DFT results

Ti4CrMoPt2 [P4/mmm, tetragonal] was studied in MS-B86bl (remark: doubtful: the cells may be in different spin or electronic states, so their differences needn't come from the stated change), where its heat of formation equals -0.59 eV per atom.